Computed values

Crystal, Symmetry, Theory, Band gap by r2SCAN with spin-orbit coupling [eV]
LiPd2Bi, "Fm-3m, cubic", r2SCAN with spin-orbit coupling, 0.00
pilsenite (Bi4Te3), "R-3m, rhombohedral", r2SCAN with spin-orbit coupling, 0.00